Calculated properties

Q: What does r2SCAN give for Cs₂RbK₂ReO₆ (space group C2/m, #12)?
A: The m*$_h$ (7° off [101]) is 4.4 m_e, the m*$_h$ (9° off [10−1]) is 11 m_e and the m*$_h$,b is 42 m_e.

Task: estimate the r2SCAN+rVV10 result for Cl1 Li2 Rb1 Se1 (space group No. 107).
Answer: m$_h$ (∥ ab) 1.2 m_e

Q: What does r2SCAN+rVV10 give for the cesium lanthanum uranium sulfide Cs₃La₃US₈ (space group No. 166)?
A: The m$_h$ (∥ ab) is 2.2 m_e and the m*$_h$,∥c is 26 m_e.

Task: estimate the r2SCAN result for Rb2ZnO2 (space group Ibam).
Answer: m*$_h$,b 5.5 m_e, m*$_h$,∥c 6.3 m_e and m$_h$* along a 12 m_e

Q: What does r2SCAN+rVV10 give for C$_9$H$_7$N$_7$ (space group Pc)?
A: The m$_h$* along a is 6.2 m_e and the hole effective mass perpendicular to the ab plane is 17 m_e.

Q: What does r2SCAN+rVV10 give for C16H6AuCuF10N2 (space group P1)?
A: The m$_h$* along a is 0.69 m_e.

Q: What does r2SCAN+rVV10 give for RbPaBi$_2$ (space group R-3m)?
A: The m$_h$ (∥ ab) is 1.1 m_e and the m*$_h$,∥c is 7.8 m_e.

Q: What does r2SCAN give for Li3Mg2IrO6 (space group C2/m)?
A: The m*$_h$,b is 1.6 m_e and the valence-band hole effective mass at an angle of 2° to a is 4.4 m_e.